Calculated properties

| Compound | Method | Remark | 0 K thermochemical limit for the reaction [eV] |
|---|---|---|---|
| the gas-phase dissociative ionization e⁻ + P(NHMe)3 → P(NHMe)2⁺ + NHMe + 2 e⁻ | CCSD(T)//ωB97X-D3(BJ) | not checked against measurements | 8.83 |
| the gas-phase dissociative ionization e⁻ + GaCl(NMe2) → GaCl + NMe2⁺ (rearranged) + 2 e⁻ | r2SCAN-D4//ωB97X-D3(BJ) | not checked against measurements | 6.83 |